Computed values

We ran hybrid DFT (HSE06) on the Sb_S defect (next to 3 Mo) in MoWSTe₃ in No. 156 (1 of 6 replaced) and found that its theoretical widest gap near the Fermi level is 0.201 eV and its theoretical gap between filled and empty levels is 0.000 eV.

When the V_Hg⁰ defect (next to 4 S) in Hg₂Cd₃S₄Te in No. 44 (30-atom supercell) is calculated with hybrid DFT (HSE06), the theoretical widest gap near the Fermi level is 1.233 eV and the theoretical gap between filled and empty levels is 0.000 eV.

When AlCdLa₃S₇ in No. 173 is calculated with WC, the theoretical widest gap near the Fermi level is 2.237 eV and the theoretical gap between filled and empty levels is 2.237 eV.

When YGe2TaO8 in I-4m2 is calculated with DFT (LDA), the theoretical widest gap near the Fermi level is 3.530 eV and the theoretical gap between filled and empty levels is 3.530 eV.

We ran HSE12 on the Hg_Li defect in CrLi₂O₂F in No. 164 (1 of 8 replaced) (remark: not the ground state; doubtful) and found that its theoretical widest gap near the Fermi level is 2.001 eV.

When MgCd4ZnTe6 in P3m1 is calculated with r2SCANh, the theoretical widest gap near the Fermi level is 1.867 eV and the theoretical gap between filled and empty levels is 1.867 eV.

When AlMnF₅ in No. 63 is calculated with hybrid DFT (HSE06), the theoretical widest gap near the Fermi level is 5.769 eV, the theoretical gap between filled and empty levels is 5.769 eV and the largest spin moment on one atom is 4.396 μB. In the lab, AlMnF5 (phase not stated) shows an ordered moment of 4.05 μB (for Mn, 1.2 K).

We ran WC on the Na_Li⁰ defect in LiNaPo in No. 129 (24-atom supercell) and found that its theoretical widest gap near the Fermi level is 1.124 eV and its theoretical gap between filled and empty levels is 1.124 eV.